First-principles data

Crystal	Space group	Case	Method	Remark	Result
orthorhombic copper zinc silicon sulfide (Cu2ZnSiS4)	Pmn2_1	-	DFT (LDA)	doubtful: it includes the strain energy of another functional's geometry	formation energy from the elements -0.7 eV atom⁻¹
ZrCo2P2	I4/mmm	(100) surface, 3.7 Å film	DFT (LDA)	-	average DOS within approximately ±0.2 eV of the Fermi level 0.817 states/eV per atom; maximum atom-resolved spin moment 0.000 Bohr magnetons